DFT results

formula	space group	case	method	remark	result	measured
rhombohedral SnSbAs2	R3m	-	HSE06 hybrid DFT	doubtful: it includes the strain energy of another functional's geometry	E_form 0.10 eV per atom	-
monoclinic C4H9NO4Se	Pc	pressure: 4 GPa	r2SCAN meta-GGA	-	electron effective mass 1.89 m0	-
tetragonal MnNi2Co	I4/mmm	-	SevenNet-l3i5 (machine-learned potential)	without LO-TO splitting	maximum zone-center phonon frequency (no LO-TO splitting) 292 1/cm	-
Sc3PtGaAl2SnGe	Ima2	-	HSE06 hybrid DFT	-	E_form -0.87 eV per atom	-
hexagonal La3CuGeS7	P63	fixed La3CuPbS7 cell	DFT (PBEsol)	-	electron effective mass 0.78 m0	-
YCu4Al2	I4/mmm	-	PET-MAD-S 1.6 (machine-learned potential)	without LO-TO splitting	maximum zone-center phonon frequency (no LO-TO splitting) 488 1/cm	-
6H-silicon carbide	P63mc	+2.25% [1-100]/[11-20] shear strain	HSE06 hybrid DFT	-	electron effective mass 0.49 m0	unstrained SiC (6H, P63mc): electron mass 0.69 m_e
cubic MgLaYAl	P-43m	-	HSE03	-	computed E_gap 0.00 eV	-
cubic TiRh7	Fm-3m	+1% biaxial strain parallel to (110)	GFN1-xTB (tight binding)	-	strain energy 3.604 meV per atom; direction-averaged in-plane stress σ_ip (positive for tension) 3.551 GPa	-
rhombohedral Zr2V2C3N	R-3m	-	SevenNet-l3i5 (machine-learned potential)	-	lowest zone-centre optic mode frequency (negative when imaginary) 97.78 1/cm	-
SrMgBi4O8	Cm	-	r2SCAN+D3(BJ)	-	average Mg-site bond length (7 nearest neighbors) 2.430 Å	-
rhombohedral Sn2Te3	R-3m	+1.5% biaxial strain parallel to (0001)	r2SCAN+rVV10	doubtful: it relaxed to a cell whose proportions differ from the given one's by over 8%	volume per atom 33.1 Å3/atom	-
triclinic C14H12O8S4	P-1	pressure: 3 GPa	rVV10	doubtful	electron effective mass 4.03 m0	-
tetragonal La2Rh4IrAs3	P-4m2	-	MACE-MPA-0 (machine-learned potential)	-	volume per atom 18.9 Å3/atom	-
rhombohedral Co3Ga2Zn2	R-3m	-	PET-OMat-S (machine-learned potential)	-	B_0 132 GPa	-
monoclinic Ta2W3Ni	C2	pressure: 8 GPa	r2SCAN+SOC	-	DOS near E_F (about ±0.2 eV) 0.881 states/eV per atom	-
tetragonal Au3Pd	I4/mmm	-	r2SCAN meta-GGA	-	c13 157.5 GPa; c33 181.8 GPa; c44 52.46 GPa; ν (Hill average) 0.422; polycrystalline longitudinal sound velocity 3.378 km s⁻¹; polycrystalline shear wave velocity 1.242 km s⁻¹	-
orthorhombic Ga2PSb	Pmc21	-	PET-MAD-S 1.6 (machine-learned potential)	-	volume per atom 24.2 Å3/atom	-
tetragonal CaTaNO2	P4mm	-	HSE06 hybrid DFT	-	E_form -2.41 eV per atom	-
monoclinic LaCe2Sn3Bi6	C2/m	+2% [010] uniaxial strain	MACE-MPA-0 (machine-learned potential)	-	strain energy 0.541 meV per atom; σ (uniaxial, tension positive) 0.259 GPa	-
tetragonal Sr2NaAuO4	P4/mmm	-	SevenNet-l3i5 (machine-learned potential)	-	Voigt–Reuss–Hill shear modulus 39.39 GPa; modulus of elasticity (Hill average) 99.99 GPa; ν (Hill average) 0.269; polycrystalline longitudinal sound velocity 4.500 km s⁻¹; polycrystalline shear wave velocity 2.529 km s⁻¹; Debye temperature derived from elastic moduli 336.2 K	-
cubic Cs2NpCl6	Fm-3m	-	DFT (PBEsol)	-	lowest zone-centre optic mode frequency (negative when imaginary) 34.13 1/cm	-
Hf2TiPd4Bi4	Pm	-	DFT (PBEsol)	-	volume per atom 21.3 Å3/atom	-
triclinic La4Ni3PtO10	P-1	-	r2SCAN meta-GGA	-	volume per atom 13.0 Å3/atom	-